1. Au2Sb (Fm-3m): GGA-PBEsol (remark: without LO-TO splitting) top zone-centre optical mode 124 cm-1
2. KRbCs2H4 (Cmmm): r²SCAN low-frequency dielectric constant 12.6
3. Fe4SrBaP2As2 (Amm2): HISS+SOC V/N 17.6 Å³ per atom
4. ZrZnCu2Se4 (I-4): HSE calculated direct gap Eg,dir 2.214 eV, harmonic mean of the directional hole effective masses 0.709 m0